At the rev-vdW-DF2 level, Cu(Me-amd) adsorbed on Al/Cu-terminated η2-CuAl(001) (axes b < c < a) (Me-amd: N,N'-dimethylacetamidinate) shows a shortest bond from adsorbate Cu to surface Al of 2.33 Å, a shortest bond from adsorbate Cu to surface Cu of 2.44 Å, a shortest bond from adsorbate N to surface Al of 2.02 Å, a Cu-N bond length within the adsorbate of 2.00 Å, a longest C-N bond length within the adsorbate of 1.48 Å and a C-C bond length within the adsorbate of 1.50 Å.